formula; symmetry; case; theory; strain energy per atom [meV/atom]; average of the two in-plane principal stresses (tension taken as positive) [GPa]
Ga3Al3As2Sb4; P3m1; -2.4% (10-10) biaxial strain; PET-OMat-S+D3(BJ) (machine-learned potential); 11.11; -2.778